Computed values

formula & system & theory & remark & C-H bond length (min) [angstrom] & maximum C–H bond length [angstrom] & carbon–nitrogen bond length [angstrom] \\
\hline
adsorbate-free Pd (111) facet & C atom (in C6H18N3Si; bonded to 3 H and N; 3.3 Å above the adsorbate-free surface's top heavy atom) of reacted SiH(NMe2)3 (split into C6H18N3Si (on Pd) and H (on Pd)), surface concentration Γ = 0.95 nm⁻² & r2SCAN+rVV10 & other products may be lower & 1.09 & 1.10 & 1.45 \\